{"compound": "CsLa2Cl7", "space_group": "Cmcm", "method": "r2SCAN+rVV10", "formation energy [eV per atom]": -2.75}
{"compound": "Ca2Cu3O4Br2", "space_group": "I4/mmm", "method": "r2SCAN+rVV10", "formation energy [eV per atom]": -1.65}